Computed values

formula	space group	functional	E_above_hull [meV/atom]	cohesive energy of the solid [eV/atom]	calculated density [g/cm3]
C15H17NO2	P2_1	r2SCAN+rVV10	178	4.88	1.35